Computed values

With dielectric-dependent PBE0, we obtain for the Si–a-Ga₀.₉Zn₀.₁O₁.₄₅ interface (remark: a learned potential made the glass; this method failed its lab check) a calculated energy gap of the insulator of 4.538 eV.
With dielectric-dependent PBE0, we obtain for the GaN–a-Ti₀.₆Al₀.₄O₁.₈ interface (remark: a learned potential made the glass) a calculated energy gap of the insulator of 5.345 eV.
Calculations on the SiGe₃–a-Nb₂O₅ interface with dielectric-dependent PBE0 (remark: a learned potential made the glass; this method failed its lab check) yield a calculated energy gap of the insulator of 5.268 eV.
Calculations on the GaN–a-Y₀.₇Hf₀.₃O₁.₂N₀.₃ interface with dielectric-dependent PBE0 (remark: a learned potential made the glass) yield a calculated energy gap of the insulator of 4.435 eV.